DFT results

WZr₃N₆ (Cmc2₁, No. 36), neutral tungsten self-interstitial, supercell size: 40 atoms, reference: pure elements by optB86b-vdW (remark: doubtful: it includes the strain energy of another functional's geometry) => defect formation energy 3.07 eV
AgPdSc(010) surface (Cmcm, No. 63), thickness t = 13.7 Å by PBEsol => specific surface energy 1.77 J/m^2
In3Se4 (R-3m) by rVV10 => electronic DOS in a window of about ±0.4 eV centered on the Fermi energy 0.228 states/eV per atom
L12 Cu₃Au, gallium substituting for gold, 1 of 8 replaced by HSE03 => electronic DOS in a window of about ±0.4 eV centered on the Fermi energy 0.247 states/eV per atom
ordered TaWS₀.₅Se₃.₅ (P3m1, No. 156), bismuth substituting for selenium (site 3 of 7), 1 of 21 replaced by r2SCAN+D3(BJ) => lattice parameter a 3.359 angstrom, unit-cell edge length c 25.99 angstrom, mean dopant–neighbour distance over the 3 closest atoms 2.879 angstrom, relative change in volume per atom 0.999 %
W₃TaS₇Se (Pm, No. 6), neutral missing tungsten atom (next to 4 S and 2 Se), supercell size: 24 atoms, reference: pure elements by r2SCAN+D3(BJ) => defect formation energy 5.63 eV
W₂As₃ (C2/m, No. 12), zinc substituting for tungsten (8-fold site), 1 of 12 replaced by HSE06 => electronic DOS in a window of about ±0.4 eV centered on the Fermi energy 0.294 states/eV per atom
In₅Ge, film with its surfaces parallel to the (010) planes, thickness ≈ 8 Å, Sn substituted for the outermost In by SG4 => calculated E_gap 0.00 eV
NiPt₂TiZr₂ (P2₁/m, No. 11) by MACE-MPA-0 (machine-learned potential) => VRH shear modulus G 39.55 GPa, Hill Young's modulus EH 108.6 GPa, max. Γ phonon freq. (computed cell) 210.8 cm^-1, polycrystalline Poisson's ratio ν (Hill average) 0.373, polycrystalline P-wave velocity 4.277 km/s, vt (polycrystal) 1.925 km/s
Ga₄HgP₄Se (R3m, No. 160) by r²SCAN => effective mass of electrons 0.11 m0
AuAgBa₂As₂(112̄0) surface (P6̄m2, No. 187), thickness t = 6.8 Å by r2SCAN+SOC => valence band maximum below the vacuum level 3.62 eV
Co2N (P-31m), (11-20) surface, 9.3 Å film by PBEsol => electronic DOS in a window of about ±0.2 eV centered on the Fermi energy 1.162 states/eV per atom, spin polarization near the Fermi level -32.84 %, maximum atom-resolved spin moment 0.898 μ_B
GaZn₇La₂ (P4̄m2, No. 115), neutral missing lanthanum atom, supercell size: 30 atoms, reference: pure elements by HSE06 (remark: doubtful: it includes the strain energy of another functional's geometry) => defect formation energy 3.93 eV
ordered WGe₀.₇₅Si₁.₂₅ (Amm2, No. 38), arsenic substituting for silicon (next to 3 Ge, 2 Si and 5 W), 1 of 15 replaced by PBEsol => electronic DOS in a window of about ±0.4 eV centered on the Fermi energy 0.196 states/eV per atom
ordered LaP₀.₂₅Sb₀.₂₅As₀.₅ (Cmmm, No. 65) by HSE06 (remark: doubtful: it includes the strain energy of another functional's geometry) => excess enthalpy over a mechanical mixture of Cmmm La₄PAs₃ and Cmmm La₄PSb₃ 7.277 meV/atom
ordered Ba₂.₅Sr₀.₅Ti₂O₇ (Amm2, No. 38) by HSE06 => volume per atom 13.9 Å³/atom
ZnNiBe₆(112̄0) surface (R3̄m, No. 166), thickness t = 3.7 Å by HSE06 => electronic DOS in a window of about ±0.2 eV centered on the Fermi energy 0.292 states/eV per atom
CuPd₂Zr (Pmmn, No. 59) by vdW-DF3-opt1 => electronic DOS in a window of about ±0.2 eV centered on the Fermi energy 0.410 states/eV per atom
AlGaNP(112̄0) surface (P3m1, No. 156), thickness t = 3.5 Å by WC => valence band maximum below the vacuum level 5.51 eV
BiAu₂Pd₂(100) surface (P4/mbm, No. 127), thickness t = 10.8 Å by HSE06 (remark: doubtful: it includes the strain energy of another functional's geometry) => specific surface energy 0.96 J/m^2
MoW₂Ta₃ (P2/m, No. 10) by PBEsol => elastic Debye temperature θD 306.3 K
MnCo2Ge (Fm-3m), Fe substituting for Mn, 1 in 8 by PBEsol (remark: doubtful: the average over energy may be far from the value at the Fermi level itself, and can even change the other way) => spin polarization near the Fermi level 41.22 %
Au₂YbSi₂(100) surface (I4/mmm, No. 139), thickness t = 6.4 Å by r²SCAN => mean distance to the closest neighbouring atom 2.561 angstrom, slab thickness between the outermost nuclei 4.693 angstrom, minimum interatomic distance 2.336 angstrom
PdCa₂H₄ (I4/mmm, No. 139), rhodium substituting for palladium, 1 of 5 replaced by LDA+SOC (remark: doubtful: the moment doesn't fit the electron count, so bands are partly filled on this k-mesh) => net spin magnetic moment per cell 0.613 μ_B, maximum atom-resolved spin moment 0.259 μ_B, maximum on-site orbital magnetic moment (absolute value) 0.145 μ_B
WTi₂Si₂ (P4/mbm, No. 127), neutral missing tungsten atom, supercell size: 30 atoms, reference: pure elements by r2SCAN+SOC (remark: doubtful: it includes the strain energy of another functional's geometry) => defect formation energy 2.67 eV
In₂Ni₉La (P4/mbm, No. 127) by r2SCAN+rVV10 => calculated E_gap 0.00 eV
Co₆BPb₂ (Fm3̄m, No. 225) by PBEsol => total magnetic moment per atom 0.34 μ_B/atom
chalcopyrite CdSnAs2 (I-42d), Co substituting for Cd, 1 in 8 by MACE-MPA-0 (machine-learned potential) => substitution energy E_sub 1.10 eV
PtCoIr₂(110) surface (P4mm, No. 99), thickness t = 7.6 Å by vdW-DF-C09 => electronic DOS in a window of about ±0.2 eV centered on the Fermi energy 1.538 states/eV per atom, spin polarization near the Fermi level -12.59 %, maximum atom-resolved spin moment 1.605 μ_B
Rh2NiAl3 (P4/mmm) by SevenNet-0 (machine-learned potential) => second-order elastic constant C44 55.15 GPa, polycrystalline Poisson's ratio ν (Hill average) 0.403, polycrystalline P-wave velocity 5.559 km/s, vt (polycrystal) 2.241 km/s, elastic Debye temperature θD 320.5 K
CoFeMn₁₄ (P4/mmm, No. 123) by PBEsol (remark: doubtful: two programs disagree under PBEsol) => electronic DOS in a window of about ±0.4 eV centered on the Fermi energy 1.277 states/eV per atom
PdRu₃Zr₂Si₃(010) surface (Amm2, No. 38), thickness t = 21.7 Å by optPBE-vdW (remark: doubtful: it includes the strain energy of another functional's geometry) => specific surface energy 2.31 J/m^2